Computed values

amorphous HfO2 film surface with an areal OH density of 6.7/nm², reaction MoOCl4 → MoOCl4* (in which the surface's O-H bond parts), in-plane cell area 1.19 nm² by HSE06-D3(BJ)//r²SCAN+rVV10 (remark: r2SCAN+rVV10 missed its lab check on barriers; a structure isn't fully relaxed; includes a rearrangement of the surface; its electronic state is in doubt; one patch of a glass that a learned potential made; other bonds change too) → ETS − EIS, with the adsorbed state as initial state (IS) 1.99 eV
native oxide of Co metal (wurtzite CoO(0001) model, 5.7 bridging OH groups per nm²), dicarbonyl(cyclopentadienyl)(ethyl)ruthenium adsorbed, 1.40 nm² supercell, gas pressure 10 Pa by transition-state theory on r²SCAN+rVV10 (remark: not checked against measurements) → log₁₀ of the equilibrium fractional surface coverage of the undissociated molecule at 250 °C, reactions excluded -6.1
Ge(100)-(2×1) with two H per dimer, one on each dimer atom, reaction B2H6 → B2H5* + H* (with further changes of bonds), in-plane cell area 1.28 nm² by r²SCAN+rVV10 (remark: not checked against measurements; other bonds change too) → ΔE_rxn (separated reactants → adsorbed products) 1.58 eV
Si(100)-(2×1), with one OH and one H on each dimer, and every OH on the same side of the row, reaction Si-H* + MoCl5 → Si-MoCl4* + HCl, 1.18 nm² cell by HSE06-D3(BJ)//r²SCAN+rVV10 (remark: not checked against measurements; its electronic state is in doubt) → energy of the separated products relative to the separated reactants -0.69 eV
Mo native oxide, modeled as a-MoO3 with 4.1 OH/nm², (1,3-cyclohexadiene)(p-cymene)ruthenium adsorbed, in-plane cell area 1.46 nm² by rev-vdW-DF2//r²SCAN+rVV10 (remark: not checked against measurements; one patch of a glass that a learned potential made) → molecular adsorption energy (negative if bound) -1.59 eV
clean W(110), tetrakis(ethylmethylamido)hafnium adsorbed on a full inhibitor layer of butanethiol (bound by BuSH → C4H9S* + ½ H2; 6.1 per nm²), in-plane cell area 1.48 nm² by rev-vdW-DF2//r²SCAN+rVV10 (remark: not checked against measurements) → molecular adsorption energy (negative if bound) -0.51 eV
hydroxylated monoclinic ZrO2(-111), with 4.5 bridging OH per nm², carrying the product of O-H* + MoO2(acac)2 → O-MoO2(acac)* + Hacac, reaction MoO2(acac)* + H2 → MoHO(OH)(acac)*, in-plane cell area 1.33 nm² by r²SCAN+rVV10 (remark: not checked against measurements) → ETS − EIS, with the adsorbed state as initial state (IS) 1.45 eV, energy of the transition state with respect to the separated reactants 1.27 eV, ΔE_rxn (separated reactants → adsorbed products) 0.41 eV
clean NiSi(010) (Pnma setting, b the shortest axis), reaction Hf(NMe2)4 → Hf(NMe2)3* + NMe2* (with further changes of bonds; Hf(NMe2)4 = tetrakis(dimethylamido)hafnium), 1.13 nm² supercell, gas pressure 10 Pa by transition-state theory on rev-vdW-DF2//r²SCAN+rVV10 (remark: this method missed its lab check on sticking probabilities; a lower path may exist; crowded by its periodic images; other bonds change too; the product can fall back, so it assumes a further step that takes 1 s; the slab has a lower form) → log10 of the net rate per site in s⁻¹ at 150 °C, for this reaction in the absence of competing ones 1.8, log10 of the net rate per site in s⁻¹ at 250 °C, for this reaction in the absence of competing ones 2.5, log10 of the net rate per site in s⁻¹ at 350 °C, for this reaction in the absence of competing ones 2.1, log10 of the net rate per site in s⁻¹ at 450 °C, for this reaction in the absence of competing ones 1.3